ordered W₁.₅Mo₁.₅Pt [P4̄m2] | EAM (force field) | G_H 34.63 GPa | E_VRH 96.77 GPa | elastic stiffness c11 180.6 GPa | elastic stiffness c12 145.5 GPa | elastic stiffness c13 145.8 GPa | elastic stiffness c33 177.8 GPa
intermetallic CoNi₂In [P4/mmm] | r2SCAN meta-GGA (remark: doubtful) | G_H 51.93 GPa | E_VRH 140.3 GPa | elastic stiffness c11 188.2 GPa | elastic stiffness c12 151.6 GPa | elastic stiffness c13 136.8 GPa | elastic stiffness c33 187.8 GPa
LaTiO₃ (lanthanum titanium oxide) [Imma] | MACE-MPA-0 (machine-learned potential) | G_H 35.44 GPa | E_VRH 99.75 GPa | Poisson's ratio (Hill) 0.407 | longitudinal sound velocity v_l (polycrystalline) 6.023 km s⁻¹ | transverse elastic wave velocity in the polycrystal 2.383 km s⁻¹ | Debye temperature (elastic) 346.5 K
Ba2FeBiO6 [Fm-3m] | MACE-MPA-0 (machine-learned potential) (remark: not the ground state) | G_H 63.27 GPa | E_VRH 160.4 GPa | elastic stiffness c11 186.1 GPa | elastic stiffness c12 79.90 GPa | elastic stiffness c44 71.11 GPa | Poisson's ratio (Hill) 0.268
intermetallic BaNiSn₂ [Cmcm] | SevenNet-l3i5 (machine-learned potential) | G_H 15.16 GPa | E_VRH 41.12 GPa | Poisson's ratio (Hill) 0.356 | longitudinal sound velocity v_l (polycrystalline) 3.182 km s⁻¹ | transverse elastic wave velocity in the polycrystal 1.505 km s⁻¹ | Debye temperature (elastic) 168.3 K
Sr2Pd4ZnGe3 [P-4m2] | SevenNet-0 (machine-learned potential) | G_H 14.08 GPa | E_VRH 39.98 GPa | elastic stiffness c11 104.7 GPa | elastic stiffness c12 58.09 GPa | elastic stiffness c13 81.88 GPa | elastic stiffness c33 109.5 GPa
Ir3Se2Te4 [C2/m] | PET-OMat-S (machine-learned potential) | G_H 42.78 GPa | E_VRH 110.6 GPa | Poisson's ratio (Hill) 0.292 | longitudinal sound velocity v_l (polycrystalline) 3.825 km s⁻¹ | transverse elastic wave velocity in the polycrystal 2.071 km s⁻¹ | Debye temperature (elastic) 241.8 K
intermetallic BaSr₂Cu₄ [Immm] | PET-OMat-S (machine-learned potential) | G_H 15.34 GPa | E_VRH 39.38 GPa | Poisson's ratio (Hill) 0.284 | longitudinal sound velocity v_l (polycrystalline) 3.186 km s⁻¹ | transverse elastic wave velocity in the polycrystal 1.750 km s⁻¹ | Debye temperature (elastic) 194.0 K
full-Heusler TiFe₂Ge [Fm3̄m] | r2SCAN meta-GGA | G_H 148.5 GPa | E_VRH 367.8 GPa | elastic stiffness c11 429.4 GPa | elastic stiffness c12 137.3 GPa | elastic stiffness c44 150.1 GPa
Cd₂SnSe₃S [Cm] | PET-MAD-S 1.6 (machine-learned potential) | G_H 12.85 GPa | E_VRH 33.34 GPa | Poisson's ratio (Hill) 0.297 | longitudinal sound velocity v_l (polycrystalline) 2.989 km s⁻¹ | transverse elastic wave velocity in the polycrystal 1.605 km s⁻¹ | Debye temperature (elastic) 173.4 K
intermetallic Pd₅Mg [P6̄2m] | EAM (force field) | G_H 33.83 GPa | E_VRH 94.53 GPa | elastic stiffness c11 188.4 GPa | elastic stiffness c12 131.2 GPa | elastic stiffness c13 119.2 GPa | elastic stiffness c33 276.4 GPa
Cs₂RbRhO₆ (cesium rubidium rhodium oxide) [Fm3̄m] | PET-OMat-S (machine-learned potential) | G_H 13.06 GPa | E_VRH 33.89 GPa | elastic stiffness c11 61.69 GPa | elastic stiffness c12 11.06 GPa | elastic stiffness c44 8.10 GPa | Poisson's ratio (Hill) 0.298
BaCoC₂O₆ [R3̄m] | MACE-MPA-0 (machine-learned potential) | G_H 23.29 GPa | E_VRH 62.88 GPa | elastic stiffness c11 151.2 GPa | elastic stiffness c12 72.48 GPa | elastic stiffness c13 38.13 GPa | elastic stiffness c33 78.44 GPa
Mn4NiGa5 [P4/mmm] | PET-OMat-S (machine-learned potential) | G_H 61.09 GPa | E_VRH 153.2 GPa | elastic stiffness c11 200.5 GPa | elastic stiffness c12 30.41 GPa | elastic stiffness c13 81.04 GPa | elastic stiffness c33 148.4 GPa
LuCuO₂ (lutetium copper oxide) [R3̄m] | SevenNet-l3i5 (machine-learned potential) | G_H 32.92 GPa | E_VRH 90.26 GPa | elastic stiffness c11 165.0 GPa | elastic stiffness c12 60.11 GPa | elastic stiffness c13 86.14 GPa | elastic stiffness c33 315.2 GPa
YTaGe (yttrium tantalum germanide) [P4/nmm] | HSE06 hybrid DFT | G_H 54.44 GPa | E_VRH 140.9 GPa | elastic stiffness c11 162.1 GPa | elastic stiffness c12 130.5 GPa | elastic stiffness c13 60.60 GPa | elastic stiffness c33 202.8 GPa
La2MnAlO6 [P4/mmm] | MACE-MPA-0 (machine-learned potential) | G_H 56.22 GPa | E_VRH 152.5 GPa | elastic stiffness c11 306.5 GPa | elastic stiffness c12 92.22 GPa | elastic stiffness c13 129.8 GPa | elastic stiffness c33 271.5 GPa
AlPSe [P21/m] | MACE-MPA-0+D3(BJ) (machine-learned potential) | G_H 13.25 GPa | E_VRH 34.01 GPa | Poisson's ratio (Hill) 0.284
intermetallic PdCd₂ [C2/m] | MACE-MPA-0 (machine-learned potential) | G_H 22.60 GPa | E_VRH 61.57 GPa | Poisson's ratio (Hill) 0.362 | longitudinal sound velocity v_l (polycrystalline) 3.274 km s⁻¹ | transverse elastic wave velocity in the polycrystal 1.522 km s⁻¹ | Debye temperature (elastic) 191.9 K
ordered CdS₀.₇₅Te₀.₂₅ [Cmmm] | PET-MAD-S 1.6 (machine-learned potential) | G_H 30.17 GPa | E_VRH 79.17 GPa | Poisson's ratio (Hill) 0.312 | longitudinal sound velocity v_l (polycrystalline) 4.179 km s⁻¹ | transverse elastic wave velocity in the polycrystal 2.185 km s⁻¹ | Debye temperature (elastic) 259.2 K
La₂Cd₆SiGe [Amm2] | PET-OMat-S (machine-learned potential) | G_H 31.96 GPa | E_VRH 81.35 GPa | Poisson's ratio (Hill) 0.273 | longitudinal sound velocity v_l (polycrystalline) 3.766 km s⁻¹ | transverse elastic wave velocity in the polycrystal 2.106 km s⁻¹ | Debye temperature (elastic) 241.1 K
Sr₄PbS₅ (strontium lead sulfide) [I4/m] | PET-MAD-S 1.6 (machine-learned potential) | G_H 34.06 GPa | E_VRH 84.20 GPa | elastic stiffness c11 112.5 GPa | elastic stiffness c12 27.91 GPa | elastic stiffness c13 18.63 GPa | elastic stiffness c33 123.2 GPa
intermetallic CaIn₃ [Pm3̄m] | DFT (PBEsol) | G_H 23.91 GPa | E_VRH 60.70 GPa | elastic stiffness c11 69.12 GPa | elastic stiffness c12 31.32 GPa | elastic stiffness c44 27.97 GPa | Poisson's ratio (Hill) 0.270
LiYI₄ (lithium yttrium iodide) [C2/m] | PET-OMat-S+D3(BJ) (machine-learned potential) | G_H 7.85 GPa | E_VRH 19.69 GPa | maximum phonon frequency at Γ (simulation cell) 318.7 1/cm | relative energy E_rel (reference: P2/m ordering) 39.03 meV/atom | Poisson's ratio (Hill) 0.253